Q: What does r2SCAN+rVV10 give for ScAlN2(100) [wurtzite (11-20)] with a CaI2(0001) overlayer?
A: The work of interfacial separation is 0.31 J/m², the shortest nearest-neighbor distance across the interface is 3.21 Å and the interface dipole is -0.27 eV.

Q: What does r2SCAN+rVV10 give for P6322 BaAl2O4(0001) on P63/mmc BN(0001)?
A: The work of interfacial separation is 0.44 J/m², the shortest nearest-neighbor distance across the interface is 1.50 Å and the interface dipole is -1.62 eV.

Q: What does r2SCAN+rVV10 give for Hf3Ge2(111) with a Zr(10-10) overlayer?
A: The work of interfacial separation is 3.72 J/m², the shortest nearest-neighbor distance across the interface is 2.66 Å and the contact potential difference (CPD) is -0.90 eV.

Task: estimate the r2SCAN+rVV10 result for KPrTe2(0001) with a RuGa2(001) overlayer.
Answer: work of interfacial separation 0.33 J/m², shortest nearest-neighbor distance across the interface 3.23 Å and interface dipole 2.09 eV

Task: estimate the r2SCAN+rVV10 result for F-43m TaRuSb(110) on I-42d ZnSnSb2(110).
Answer: work of interfacial separation 2.28 J/m², shortest nearest-neighbor distance across the interface 2.65 Å and interface dipole -0.02 eV

Q: What does r2SCAN+rVV10 give for BaSnO3(100) with a NiSi2(110) overlayer (remark: this method failed a lab check: work of separation)?
A: The work of interfacial separation is 1.42 J/m².

Q: What does r2SCAN+rVV10 give for LaAsTe(001) with an In4Se3(010) overlayer?
A: The work of interfacial separation is 0.44 J/m², the shortest nearest-neighbor distance across the interface is 2.93 Å and the interface dipole is 0.78 eV.

Task: estimate the r2SCAN+rVV10 result for Ba2NF(10-14) with a RbBr(100) overlayer.
Answer: work of interfacial separation 0.25 J/m², shortest nearest-neighbor distance across the interface 3.14 Å and interface dipole -0.04 eV

Task: estimate the r2SCAN+rVV10 result for cubic CdSe(110) with a CaTiO3(100) overlayer.
Answer: work of interfacial separation 0.43 J/m², shortest nearest-neighbor distance across the interface 2.24 Å and interface dipole -0.74 eV

Q: What does r2SCAN+rVV10 give for LaGa2(0001) with a FePt(100) overlayer?
A: The work of interfacial separation is 4.01 J/m², the shortest nearest-neighbor distance across the interface is 2.88 Å and the contact potential difference (CPD) is 1.12 eV.

Task: estimate the r2SCAN+rVV10 result for GdAlO3(110) with a rhombohedral Al2O3(01-12) overlayer.
Answer: work of interfacial separation 2.31 J/m², shortest nearest-neighbor distance across the interface 1.78 Å and interface dipole 0.76 eV

Task: estimate the r2SCAN+rVV10 result for BaSe3(100) with an InAs(111)A overlayer.
Answer: work of interfacial separation 0.95 J/m², shortest nearest-neighbor distance across the interface 2.41 Å and interface dipole 0.20 eV